Compound & Method & Remark & Transition-state energy relative to the adsorbed reactant [eV] \\
\hline
reaction Ru(C2H5)Cp(CO)* → RuCp(CO)* + C2H5* on Ru(10-15) & rev-vdW-DF2 & this method missed its lab check; the barrier may be far too high, as the path may not begin at the reactant's lowest pose & 0.66 \\
MoO(CH3)Cl2* → MoO(CH3)Cl* + Cl* on Mo(110) & r2SCAN+rVV10//rev-vdW-DF2 & the same calculation in rev-vdW-DF2 missed its lab check; a bond is so stretched that an adsorbate may be little more than its pieces & 0.20 \\